Q: What does r2SCAN on r2SCAN+rVV10 geometries give for a C atom (in C5H5Ru; bonded to H, 2 C and Ru; one of 5 alike) of the adsorbed product of the step RuCp2 → Ru(C5H5)* + C5H5* on Pt(111) with one fcc-bound O atom per four top-layer Pt atoms (2×2 periodicity) (coverage 0.94 per nm²) (remark: the program warned about the relaxation's electronic state; the product may have lower forms)?
A: The ground-state Bader charge of C is -0.06 e, the net Bader charge of the core-ionized carbon atom, core-hole charge included is -1.21 e, the screening electrons gained by the adsorbate with the core hole (Bader count, which overstates charge transfer) is 0.85 and the initial-state C 1s CLS range over like atoms (max − min) is 0.39 eV.

Task: estimate the rev-vdW-DF2 result for the I-transfer step from adsorbed MoO2I2 to the Mo(111) surface, MoO2I2* → MoO2I* + I* (remark: this method puts whole depositions too far uphill; a bond is so stretched that an adsorbate may be little more than its pieces; a pose with a barely broken bond is lower).
Answer: reaction energy with each species adsorbed separately -0.15 eV

Task: estimate the PBEsol on HSE06 geometries result for Ag_{In} in bixbyite In2O3 (Ia-3, #206) (charge -1, spin 1/2, on the In site with 6 O at a mean 2.19 Å, about C2 symmetry, nucleus: In with 6 O at 2.14 to 2.24 Å, 3.77 Å from the atom with the most spin, mean of 2 alike).
Answer: net spin within the atom's Voronoi cell 0.002 electrons

Q: What does DFT-r2SCAN give for a Ga atom (bonded to 4 O; 3.97 Å from the defect) at interstitial H (charge -1; as H on metal; nearest metals Zn at 1.6 Å, Zn at 1.7 Å, In at 2.9 Å, In at 2.9 Å and Zn at 3.0 Å) in a-In–Ga–Zn–O with cation ratio In:Ga:Zn = 1:1:4 (remark: not checked against measurements; a learned potential made the glass; usually not the lowest form at this charge; without the cell's charged background, about 0.2 eV higher per unit of positive charge; with the core hole its sign may differ)?
A: The initial-state chemical shift of the Ga 1s binding energy from its mean in the defect-free film is 0.21 eV and the initial-state gallium 1s core-electron binding energy minus that of the same atom without the defect is 0.07 eV.

Q: What does r2SCAN with a full core hole give for an O atom (of a hydroxyl; neighbours Ga at 1.92 Å (which has 4 O), In at 2.17 Å (6 O), In at 2.46 Å (6 O); H at 0.998 Å; 1.0 Å from the defect) at interstitial H (charge +1; as a hydroxyl; nearest metals Ga at 2.5 Å, In at 2.6 Å, Ga at 2.6 Å, In at 2.7 Å and In at 2.8 Å) in a-In–Ga–Zn–O with cation ratio In:Ga:Zn = 3:2:1 (1 eV broadening, energy scale calibrated to ZnO's measured peak) (remark: such values missed their lab check; a learned potential made the glass)?
A: The E_onset (O K-edge, σ = 0.25 Mb) is 534.13 eV, the O K-edge absorption centroid position in the 528–548 eV window is 539.48 eV and the E_peak of the O K-edge absorption (single peak) is 540.0 eV.

Q: What does r2SCAN+rVV10 give for the reaction Si-C + HBr → Si-Br + H-C of one molecule with one Si-C bond in amorphous SiOCN containing 11 atomic percent hydrogen (modeled as Si40O40N18C10H14) (lowest found in a search over such bonds) (remark: this method missed its lab check on reaction energies; the glass is a bond-switching model)?
A: The energy of reaction from the separated gas molecule and glass, negative when energetically favored is -2.68 eV.

Task: estimate the DFT-r2SCAN result for an O atom (bonded to 3 Ga; 1.96 Å from the defect) at an O vacancy holding one H (charge +1; as H on metal; the missing O was bonded to 3 Ga; nearest metals Ga at 1.7 Å, Ga at 2.1 Å, Ga at 2.3 Å, Ga at 3.3 Å and Ga at 3.3 Å) in amorphous Ga2O3 (remark: not checked against measurements; a learned potential made the glass; without the cell's charged background, about 0.2 eV higher per unit of positive charge; with the core hole its sign may differ).
Answer: initial-state chemical shift of the O 1s binding energy from its mean in the defect-free film -0.24 eV and initial-state oxygen 1s core-electron binding energy minus that of the same atom without the defect -0.01 eV

Task: estimate the r2SCAN+rVV10 result for a surface C atom (bonded to 3 H, and to C of the adsorbate; 2.0 Å above the adsorbate-free surface's top heavy atom) beside reacted NiCp2 (turned into C11H13Ni (with CH3 from the slab, on Si)) on α-cristobalite SiO2(101) with 2.4 OSiMe3 and 2.4 OH per nm² (coverage 0.61 per nm²) (remark: one of several forms of this termination; other products may be lower).
Answer: length of the C–H bond 1.09 angstrom and C–C bond length to the adsorbate 1.53 angstrom

Task: estimate the DFT-r2SCAN result for a Zn atom (neighbours O at 1.97, 2.01 and 2.03 Å; H at 1.67 Å; nearest metal Zn at 2.67 Å; 1.67 Å from the defect) at an O vacancy holding one H (charge +1; as H on metal; the missing O was bonded to 4 Zn; nearest metals Zn at 1.9 Å, Zn at 2.0 Å, Zn at 2.2 Å, Zn at 2.3 Å and Zn at 2.7 Å) in indium zinc oxide (amorphous, 1 In per 5 Zn) (remark: such values missed their lab check; a learned potential made the glass).
Answer: ⁶⁷Zn quadrupolar coupling constant C_Q 11.2 MHz and quadrupolar asymmetry 0.48

Q: What does DFT-r2SCAN give for a Ga atom (bonded to 4 O; to 5 O without the defect; 2.05 Å from the defect) at an O vacancy holding one H (charge +1; as H on metal; the missing O was bonded to 2 In and 1 Ga; nearest metals In at 2.0 Å, Ga at 2.0 Å, In at 2.1 Å, Ga at 3.2 Å and Zn at 3.6 Å) in a-In–Ga–Zn–O with cation ratio In:Ga:Zn = 2:1:2 (remark: not checked against measurements; a learned potential made the glass; includes a lasting rearrangement of the glass; without the cell's charged background, about 0.2 eV higher per unit of positive charge; with the core hole its sign may differ)?
A: The initial-state chemical shift of the Ga 1s binding energy from its mean in the defect-free film is -0.04 eV and the initial-state gallium 1s core-electron binding energy minus that of the same atom without the defect is 0.32 eV.

Q: What does HSE06 on r2SCAN geometries give for bulk AlSb (F-43m) in which 3.12% of the aluminum sites are occupied by carbon (impurity density 5.4×10²⁰ cm⁻³) (periodic array of neutral dopants, at the undoped r2SCAN+rVV10 lattice, no spin-orbit coupling) (remark: not checked against measurements)?
A: The calculated mean energy of the in-gap dopant band (minority spin, VBM = 0) is 1.10 eV, the calculated bottom of the in-gap minority-spin impurity band, measured from the valence band maximum is 0.72 eV, the calculated height of the minority-spin in-gap dopant band top above the VB edge is 1.19 eV, the degree of filling of the minority-spin dopant band in the forbidden gap is 0.0 %, the percentage carbon character of the dopant-induced in-gap band in the minority spin channel is 16 % and the in-gap IB weight on the NN atoms of C (minority spin, ↓) is 44 %.

Task: estimate the PBEsol ΔSCF on r2SCAN+rVV10 geometries result for a surface Ga atom (bonded to 3 As, and to O of the adsorbate; 0.4 Å below the adsorbate-free surface's top heavy atom) beside intact adsorbed hexafluoroacetylacetone (enol) on bare, unpassivated (110) GaAs (coverage 0.74 per nm²) (remark: its lab check passed, but had no case like this).
Answer: Ga 2p3/2 core-level shift with respect to the substrate line 0.01 eV

Task: estimate the ωB97X-D3(BJ) result for the product complex of the gas-phase reaction Ru(C2H5)Cp(CO)2 + Si(OH)3(Si(OH)3) → Ru(Si(OH)3)Cp(CO)2 + Si(OH)3(CH2CH3) (singlet; second reactant: a molecular model of an oxygen vacancy, which is an Si-Si bond; surface modeled: silica).
Answer: distance between the Si and C atoms that become bonded in the reaction 1.85 angstrom and Si-C Mayer bond order (bond formed by the reaction) 1.12

Q: What does r2SCAN on r2SCAN+rVV10 geometries give for the reaction Ga-O + H2O → Ga-OH + H-O of one molecule with one Ga-O bond in amorphous InGaZnO4 network (at one 1.84 Å bond picked as typical, with the attacked Ga bonded to 4 O, and the leaving O to 2 Ga and 1 Zn at angles of 115° and 122° to the bond) (remark: barely checked against measurements; a learned potential made the glass; other bonds change too; probably about 0.2 eV too low, to judge by coupled cluster on molecules; the search is unsure in glasses with a metal; includes the molecule's move from another atom, where it may react more easily; the attacked bond doesn't fully break; a higher saddle may lie on the way)?
A: The ΔE‡ relative to the molecule's lowest minimum beside the bond is 1.12 eV.

Q: What does PBEsol ΔSCF on r2SCAN+rVV10 geometries give for a surface Zn atom (bonded to 3 S, and to N of the adsorbate; 2.0 Å below the adsorbate-free surface's top heavy atom) beside reacted aniline (bonded to the surface, from which H2S came loose) on zinc-blende ZnS(110) with one H2S per top-layer Zn, one third dissociated to SH + H (coverage 0.82 per nm²) (remark: its lab check passed, but had no case like this; the surface is metastable, as it has a lower form; other products may be lower)?
A: The Zn 2p3/2 core-level shift with respect to the substrate line is 0.18 eV.

Task: estimate the PBEsol + non-self-consistent spin-orbit coupling on rescaled r2SCAN geometries result for a free-standing [2-1-10] nanowire (d = 0.74 nm) of Re (P6_3/mmc, #194) (8 atoms per repeat, 300 K, current along the wire) (remark: not checked against measurements; partly reconstructed from the ideal cut).
Answer: ballistic conductance G with a rigid -0.2 eV shift of the Fermi level 7.10 G₀, ballistic conductance G with a rigid -0.1 eV shift of the Fermi level 7.01 G₀, ballistic conductance G with a rigid +0.1 eV shift of the Fermi level 6.53 G₀ and ballistic conductance G with a rigid +0.2 eV shift of the Fermi level 7.11 G₀

Task: estimate the HSE06-D3(BJ)//r2SCAN+rVV10 with a ωB97M-V cluster correction result for the reaction NH3(g) + H* → NH2* + H2(g) (exchange with a surface group; the two bonds swap partners) at a surface Si atom on 4H-SiC(11-20) surface covered with H atoms (1.07 nm² cell) (remark: not checked against measurements).
Answer: reactant adsorption energy (negative if bound) -0.18 eV, E_rxn (non-interacting reactants to non-interacting products) -0.40 eV, energy of the adsorbed products relative to the separated reactants, prior to desorption -0.46 eV and gaseous product desorption energy 0.05 eV

Q: What does PBEsol + transition-state theory with r2SCAN vibrations give for W_ad on the Si-terminated (112) surface of WSi2 (C11b) (top atoms shifted to the lowest form found in the cut's own cell) (remark: the same calculation in r2SCAN missed its lab check on pure metals' adatoms; its lowest form is W on Si's site plus Si adatom; a lower path may exist; may depend on the cell's size; this form of the face wouldn't be stable in equilibrium)?
A: The log10 of the in-plane defect diffusivity perpendicular to [11-1] in cm²/s at 300 °C is -13.1.

Task: estimate the r2SCAN+rVV10 result for one CH4 molecule in amorphous TiSi2O6 network (at one cell's bottleneck, in a ring of 1 Ti, 5 Si and 6 O atoms, centred 1.81 Å from the nearest atom of the undisturbed glass, closest contact H to O 2.07 Å, at the transition state) (remark: a learned potential made the glass).
Answer: net AIM charge on the molecule 0.01 e, maximum bond length in the molecule 1.089 angstrom, maximum displacement magnitude among the glass matrix atoms 0.79 angstrom and distortion energy of the glass matrix 0.80 eV

Q: What does r2SCAN on HSE06 geometries give for Ru_{Ti} in rutile TiO2 (charge -1, spin 1/2, about D2h symmetry, nucleus: O with 2 Ti at 1.93 to 1.94 Å and 1 Ru at 2.00 Å, 2.0 Å from the atom with the most spin, mean of 2 alike)?
A: The electric quadrupole interaction constant eQV_zz/h of O-17 is -2.93 MHz and the net spin within the atom's Voronoi cell is 0.046 electrons.

Task: estimate the r2SCAN+rVV10 result for the removal of one surface atom as CuF2(g) on initially bare Cu(100), after adsorbing 3.9 F per nm² (1.01 nm² cell) (remark: not checked against measurements; an upper bound).
Answer: energy required for removal at the least strongly held site found, any ligands being taken from the surface 4.37 eV

Q: What does PBEsol on r2SCAN geometries give for In substituted at the Ru position in non-crystalline Ru72B28 (mean over sites) (remark: the same calculation in r2SCAN missed its lab check; a learned potential made the glass; some hops differ from the host atom's; only 1 site gave a value; sites were chosen for an easy hop of the host's atom)?
A: The vacancy-assisted diffusion activation energy measured from the Ru self-diffusion value (difference of migration barriers, less the binding to the vacancy) is -1.61 eV.

Q: What does DD-RSH-CAM give for Ti_{Li} in ferroelectric LiTaO3 (R3c, #161) (remark: less sure for a partly filled d or f shell; a charge may not be stable; this method missed its lab check)?
A: The (+/0) donor level below the conduction band is 0.57 eV and the (0/−) acceptor level below the conduction band is 0.45 eV.

Task: estimate the r2SCAN+rVV10 + harmonic transition-state theory on rescaled r2SCAN geometries and vibrations result for F migration by the interstitial mechanism in Ta4N3 (I4/mmm) (on the way F takes a site of N and pushes that atom out, in the fastest direction, nearly isotropic) (remark: not checked against measurements).
Answer: log10 diffusivity (m²/s, T = 100 °C) -41.6, log10 diffusivity (m²/s, T = 400 °C) -26.0, log10 diffusivity (m²/s, T = 800 °C) -18.8, effective activation energy of diffusivity, −k_B d(ln D)/d(1/T), at 400 °C 2.58 eV and log₁₀[D₀/(m² s⁻¹)] at 400 °C -6.7